Computed values

compound  space group  system  functional  remark  surface energy σ [J/m^2]  experiment
Co5Te6(10-11) slab  R-3  5.4 Å slab  r2SCAN  -  0.51  -
MnAu4Ag(101) slab  P4/mmm  12.5 Å slab  MACE-MPA-0 (machine-learned potential)  not the ground state  1.01  -
BaAg5Zn2(010) slab  Immm  7.6 Å slab  WC  doubtful: it includes the strain energy of another functional's geometry  1.02  -
BaCoSi(100) slab  P4/nmm  7.8 Å slab  PBEsol  -  0.97  -
AuSn4Sb3  Pmn21  (110) surface, 12.0 Å film  HSE06  doubtful: it includes the strain energy of another functional's geometry  0.37  -
YWN2(001) slab  Pnma  15.6 Å slab  PBEsol  -  2.43  -
Mg13Mn(110) slab  C2/m  14.2 Å slab  LDA  not the ground state; doubtful: it includes the strain energy of another functional's geometry  0.86  -
Mg2PdAu8(110) slab  C2/m  11.6 Å slab  r2SCAN+SOC  doubtful: it includes the strain energy of another functional's geometry  1.27  -
WFe2Ni(100) slab  I-4m2  3.6 Å slab  SOGGA  doubtful: it includes the strain energy of another functional's geometry  3.46  -
SrAuAs(110) slab  I41md  7.7 Å slab  r2SCAN  -  0.62  -
Zr4AuIn3(110) slab  P4/mmm  11.0 Å slab  PBEsol  -  1.48  -
Ag(311) slab  -  15.9 Å slab  WC  doubtful: it includes the strain energy of another functional's geometry  1.18  Ag (Fm-3m): mean surface energy 1.14 J/m² (crystal-vapour)